Calculated properties

Formula & Symmetry & Theory & Remark & Result \\
\hline
monoclinic Sr$_2$LaTaO$_6$ & Pc, no. 7 & the RPA on formation and cohesion (on r2SCAN's orbitals) & - & compound formation energy from RPA total energies -3.35 eV/atom \\
monoclinic SrLaYHfO$_6$ & P2$_1$, no. 4 & the RPA on formation and cohesion (on r2SCAN's orbitals) & - & compound formation energy from RPA total energies -3.71 eV/atom \\
H-phase Ti$_2$CS & - & the RPA on formation and cohesion (on r2SCAN's orbitals) & from hcp Ti & compound formation energy from RPA total energies -1.37 eV/atom \\
monoclinic BP$_3$O$_6$N$_2$ & C2, no. 5 & the RPA on formation and cohesion (on r2SCAN's orbitals) & - & compound formation energy from RPA total energies -1.79 eV/atom; cohesive energy in the random-phase approximation 5.11 eV/atom \\